First-principles data

gallium zinc oxide (amorphous, 5 Ga per 1 Zn), Ga atom (neighbours O at 1.86, 1.87, 1.88 and 1.90 Å; nearest metal Ga at 2.90 Å; 2.06 Å from the defect) at an O vacancy (charge +1; the missing O was bonded to 3 Ga; nearest metals Ga at 1.9 Å, Ga at 2.1 Å, Ga at 2.2 Å, Zn at 2.9 Å and Ga at 3.0 Å) | HSE06 on r2SCAN geometries (remark: not checked against measurements; a learned potential made the glass; it may ionize in a larger cell; this method's Ga and In couplings were 30 to 70% too small in two measured radicals; the isotropic part lacks core polarization; this form is never the stable one in HSE06) | isotropic ⁶⁹Ga hyperfine coupling: 223 MHz | principal ⁶⁹Ga hyperfine value (smallest in size): 212 MHz | principal ⁶⁹Ga hyperfine value (middle in size): 215 MHz | principal ⁶⁹Ga hyperfine value (largest in size): 241 MHz
InGaZnO₄ (amorphous, low density, 5.24 g/cm³), Ga atom (neighbours O at 1.81, 1.82 and 1.85 Å; nearest metal Zn at 3.05 Å; 1.92 Å from the defect) at an O vacancy (charge +1; the missing O was bonded to 2 Ga and 2 Zn; nearest metals Ga at 1.7 Å, Ga at 1.9 Å, Zn at 2.5 Å, Zn at 3.3 Å and Zn at 3.7 Å) | LAK on r2SCAN geometries (remark: not checked against measurements; a learned potential made the glass; the isotropic part lacks core polarization; this form is never the stable one in HSE06) | isotropic ⁶⁹Ga hyperfine coupling: 538 MHz | principal ⁶⁹Ga hyperfine value (smallest in size): 495 MHz | principal ⁶⁹Ga hyperfine value (middle in size): 498 MHz | principal ⁶⁹Ga hyperfine value (largest in size): 620 MHz
amorphous Ga₂O₃ (a-Ga₂O₃), Ga atom (neighbours O at 1.89, 1.99, 2.01 and 2.02 Å; nearest metal Ga at 3.10 Å; 2.43 Å from the defect) with the most spin in its sphere at an O vacancy holding two H (charge +1; as one H on metal and a hydroxyl; the missing O was bonded to 3 Ga; nearest metals Ga at 1.9 Å, Ga at 1.9 Å, Ga at 2.5 Å, Ga at 3.3 Å and Ga at 3.5 Å) | r2SCAN (remark: not checked against measurements; a learned potential made the glass; this method's Ga and In couplings were 30 to 70% too small in two measured radicals; the isotropic part lacks core polarization; this form is never the stable one in HSE06) | isotropic ⁶⁹Ga hyperfine coupling: 3796 MHz | principal ⁶⁹Ga hyperfine value (smallest in size): 3738 MHz | principal ⁶⁹Ga hyperfine value (middle in size): 3740 MHz | principal ⁶⁹Ga hyperfine value (largest in size): 3911 MHz
amorphous In-Ga-Zn oxide (In:Ga:Zn = 1:2:1), Ga atom (neighbours O at 1.84, 1.86, 1.90, 1.97 and 2.24 Å; nearest metal Zn at 2.95 Å; 4.84 Å from the defect) at an O vacancy (charge +1; the missing O was bonded to 2 Ga and 1 Zn; nearest metals Ga at 1.7 Å, Zn at 2.0 Å, Ga at 2.6 Å, Zn at 3.4 Å and Ga at 3.5 Å) | HSE06 on r2SCAN geometries (remark: not checked against measurements; a learned potential made the glass; this method's Ga and In couplings were 30 to 70% too small in two measured radicals; the isotropic part lacks core polarization; this form is never the stable one in HSE06) | isotropic ⁶⁹Ga hyperfine coupling: 85.0 MHz | principal ⁶⁹Ga hyperfine value (smallest in size): 82.0 MHz | principal ⁶⁹Ga hyperfine value (middle in size): 82.0 MHz | principal ⁶⁹Ga hyperfine value (largest in size): 92.0 MHz
gallium zinc oxide (amorphous, 1 Ga per 5 Zn), Ga atom (neighbours O at 1.80, 1.81 and 1.87 Å; nearest metal Ga at 2.67 Å; 1.4 Å from the defect) at an O vacancy (charge +1; the missing O was bonded to 2 Ga and 1 Zn; nearest metals Ga at 1.4 Å, Ga at 1.7 Å, Zn at 2.6 Å, Zn at 3.1 Å and Zn at 3.2 Å) | r2SCAN (remark: not checked against measurements; a learned potential made the glass; the structure isn't a minimum in HSE06; this method's Ga and In couplings were 30 to 70% too small in two measured radicals; the isotropic part lacks core polarization; this form is never the stable one in HSE06) | isotropic ⁶⁹Ga hyperfine coupling: 619 MHz | principal ⁶⁹Ga hyperfine value (smallest in size): 560 MHz | principal ⁶⁹Ga hyperfine value (middle in size): 564 MHz | principal ⁶⁹Ga hyperfine value (largest in size): 734 MHz
amorphous Ga-Zn oxide (Ga:Zn = 2:1), Ga atom (neighbours O at 1.87, 1.87 and 1.87 Å; nearest metal Ga at 2.75 Å; 4.92 Å from the defect) with the most spin in its sphere at an O vacancy (charge +1; the missing O was bonded to 3 Ga; nearest metals Ga at 1.5 Å, Ga at 2.2 Å, Ga at 2.6 Å, Zn at 3.3 Å and Ga at 3.3 Å) | HSE06 on r2SCAN geometries (remark: not checked against measurements; a learned potential made the glass; this method's Ga and In couplings were 30 to 70% too small in two measured radicals; the isotropic part lacks core polarization; this form is never the stable one in HSE06) | isotropic ⁶⁹Ga hyperfine coupling: 1570 MHz | principal ⁶⁹Ga hyperfine value (smallest in size): 1505 MHz | principal ⁶⁹Ga hyperfine value (middle in size): 1505 MHz | principal ⁶⁹Ga hyperfine value (largest in size): 1700 MHz
non-crystalline In–Ga–Zn oxide with [In]:[Ga]:[Zn] = 1:3:2, Ga atom (neighbours O at 1.87, 1.87, 1.92, 2.02 and 2.21 Å; nearest metal Zn at 2.91 Å; 2.2 Å from the defect) at interstitial H (charge 0; as H on metal; nearest metals Zn at 1.9 Å, In at 2.2 Å, Ga at 2.2 Å, Ga at 3.1 Å and Ga at 3.3 Å) | r2SCAN (remark: a learned potential made the glass; the structure isn't a minimum in HSE06; this method's Ga and In couplings were 30 to 70% too small in two measured radicals; the isotropic part lacks core polarization; this form is never the stable one in HSE06) | isotropic ⁶⁹Ga hyperfine coupling: -115 MHz | principal ⁶⁹Ga hyperfine value (smallest in size): -113 MHz | principal ⁶⁹Ga hyperfine value (middle in size): -115 MHz | principal ⁶⁹Ga hyperfine value (largest in size): -117 MHz
gallium zinc oxide (amorphous, 1 Ga per 1 Zn), Ga atom (neighbours O at 1.78, 1.83, 1.84 and 1.87 Å; nearest metal Ga at 3.00 Å; 4.94 Å from the defect) at an O vacancy holding one H (charge 0; as H on metal; the missing O was bonded to 2 Ga and 2 Zn; nearest metals Zn at 1.9 Å, Ga at 2.1 Å, Ga at 2.1 Å, Zn at 2.3 Å and Zn at 3.2 Å) | r2SCAN (remark: not checked against measurements; a learned potential made the glass; this method's Ga and In couplings were 30 to 70% too small in two measured radicals; the isotropic part lacks core polarization; this form is never the stable one in HSE06) | isotropic ⁶⁹Ga hyperfine coupling: -32.2 MHz | principal ⁶⁹Ga hyperfine value (smallest in size): -31.3 MHz | principal ⁶⁹Ga hyperfine value (middle in size): -32.2 MHz | principal ⁶⁹Ga hyperfine value (largest in size): -33.1 MHz
amorphous In-Ga oxide (In:Ga = 1:5), Ga atom (neighbours O at 1.81, 1.88, 1.90 and 1.91 Å; H at 2.17 Å; nearest metal Ga at 2.90 Å; 2.17 Å from the defect) at interstitial H (charge 0; as H on metal; nearest metals Ga at 2.1 Å, Ga at 2.2 Å, Ga at 2.9 Å, Ga at 2.9 Å and In at 3.1 Å) | LAK on r2SCAN geometries (remark: a learned potential made the glass; the structure isn't a minimum in HSE06; the isotropic part lacks core polarization; this form is never the stable one in HSE06) | isotropic ⁶⁹Ga hyperfine coupling: -89.5 MHz | principal ⁶⁹Ga hyperfine value (smallest in size): -81.7 MHz | principal ⁶⁹Ga hyperfine value (middle in size): -92.7 MHz | principal ⁶⁹Ga hyperfine value (largest in size): -94.2 MHz
indium gallium oxide (amorphous, 1 In per 2 Ga), Ga atom (neighbours O at 1.82, 1.88, 1.90 and 1.93 Å; H at 2.04 Å; nearest metal Ga at 2.87 Å; 2.04 Å from the defect) at interstitial H (charge 0; as H on metal; nearest metals Ga at 2.0 Å, Ga at 2.7 Å, Ga at 2.8 Å, Ga at 3.0 Å and Ga at 3.1 Å) | r2SCAN (remark: a learned potential made the glass; this method's Ga and In couplings were 30 to 70% too small in two measured radicals; the isotropic part lacks core polarization; this form is never the stable one in HSE06) | isotropic ⁶⁹Ga hyperfine coupling: -124 MHz | principal ⁶⁹Ga hyperfine value (smallest in size): -97.0 MHz | principal ⁶⁹Ga hyperfine value (middle in size): -136 MHz | principal ⁶⁹Ga hyperfine value (largest in size): -138 MHz
non-crystalline In–Ga–Zn oxide with [In]:[Ga]:[Zn] = 1:4:1, Ga atom (neighbours O at 1.85, 1.85 and 1.89 Å; nearest metal Ga at 2.96 Å; 1.71 Å from the defect) with the most spin in its sphere at an O vacancy (charge +1; the missing O was bonded to 1 In and 2 Ga; nearest metals Ga at 1.7 Å, Ga at 2.2 Å, In at 2.5 Å, Ga at 3.1 Å and Ga at 3.4 Å) | r2SCAN (remark: not checked against measurements; a learned potential made the glass; this method's Ga and In couplings were 30 to 70% too small in two measured radicals; the isotropic part lacks core polarization; this form is never the stable one in HSE06) | isotropic ⁶⁹Ga hyperfine coupling: 2572 MHz | principal ⁶⁹Ga hyperfine value (smallest in size): 2496 MHz | principal ⁶⁹Ga hyperfine value (middle in size): 2500 MHz | principal ⁶⁹Ga hyperfine value (largest in size): 2719 MHz